PBE+D3(BJ) predicts that a 2D sheet of Hf2SSeTe2 (#8) (2-layer stack) has an avg. NN distance r_NN of 2.673 Å, a geometric thickness (center to center of the outermost atoms) of 10.29 Å and a mean interlayer d-spacing of 6.496 Å.

r²SCAN predicts that the (110) surface of SrCaN (P2/m) (6.3 Å film) has an avg. NN distance r_NN of 2.372 Å, a vertical distance between the film's topmost and bottommost nuclei of 4.804 Å and a shortest interatomic distance of 2.302 Å.

GGA-PBE predicts that the Ga2AlAs2Sb (11-20) surface (#156) (10.4 Å thick) has an avg. NN distance r_NN of 2.511 Å, a vertical distance between the film's topmost and bottommost nuclei of 9.332 Å and a shortest interatomic distance of 2.446 Å.

GGA-PBE predicts that a (10-11)-oriented film of CaZn2Sb2 (~14 Å thick, outermost Zn replaced by Sn) has an avg. NN distance r_NN of 2.838 Å, a geometric thickness (center to center of the outermost atoms) of 13.64 Å and a minimum distance d_min from a substitution site to any atom in the rest of the slab of 2.985 Å.

GGA-PBEsol predicts that the PtNiSi (110) surface (#216) (5.8 Å thick) has an avg. NN distance r_NN of 2.332 Å, a vertical distance between the film's topmost and bottommost nuclei of 3.899 Å and a shortest interatomic distance of 2.307 Å.

GGA-PBEsol gives the wurtzite AlP (11-20) surface (5.8 Å thick) an avg. NN distance r_NN of 2.331 Å, a vertical distance between the film's topmost and bottommost nuclei of 4.213 Å and a shortest interatomic distance of 2.305 Å.

GGA-PBE predicts that the BaSrF4 (11-20) surface (#166) (8.6 Å thick) has an avg. NN distance r_NN of 2.502 Å, a vertical distance between the film's topmost and bottommost nuclei of 6.474 Å and a shortest interatomic distance of 2.422 Å.

GGA-PBEsol predicts that the (110) surface of TiWRuCu (P4mm) (6.6 Å film) has an avg. NN distance r_NN of 2.528 Å, a vertical distance between the film's topmost and bottommost nuclei of 4.650 Å and a shortest interatomic distance of 2.477 Å.

GGA-PBE predicts that the (100) surface of D022 TaPd3 (I4/mmm) (7.9 Å film) has an avg. NN distance r_NN of 2.659 Å, a vertical distance between the film's topmost and bottommost nuclei of 5.973 Å and a shortest interatomic distance of 2.634 Å.

GGA-PBEsol gives the IrCo (001) surface (#12) (12.9 Å thick) an avg. NN distance r_NN of 2.496 Å, a vertical distance between the film's topmost and bottommost nuclei of 11.57 Å and a shortest interatomic distance of 2.444 Å.

rev-vdW-DF2 gives a 2D sheet of CdCl2-type CoCl2 (1-layer-thick film) an avg. NN distance r_NN of 2.415 Å, a geometric thickness (center to center of the outermost atoms) of 2.689 Å and a length of lattice vector a of 3.475 Å.

r²SCAN predicts that the (101) surface of ThBiSe (P4/nmm) (11.6 Å film) has an avg. NN distance r_NN of 3.043 Å, a vertical distance between the film's topmost and bottommost nuclei of 10.69 Å and a shortest interatomic distance of 2.895 Å.